Calculated properties

## ZnHfF$_6$ (space group No. 148)
r2SCAN meta-GGA results
calculated electronic band gap: 6.89 eV

## Ca2Mg3Zn4 (space group Cmce)
r2SCAN meta-GGA results
calculated electronic band gap: 0.00 eV

## LuGaF$_6$ (space group No. 225)
r2SCAN meta-GGA results
calculated electronic band gap: 6.71 eV

## Rb$_2$CaPu$_3$O$_{12}$ (space group No. 5)
HSE06 hybrid DFT results
calculated electronic band gap: 2.65 eV

## ScRhIrZn (space group No. 216)
r2SCAN meta-GGA results
calculated electronic band gap: 0.00 eV

## LaRhPtSb$_2$ (space group No. 129)
HSE06 hybrid DFT results
calculated electronic band gap: 0.00 eV

## Cs$_2$PbMnBr$_6$ (space group No. 164)
HSE06 hybrid DFT results
calculated electronic band gap: 4.26 eV

## SrPdCu$_2$Si (space group No. 44)
r2SCAN meta-GGA results
calculated electronic band gap: 0.00 eV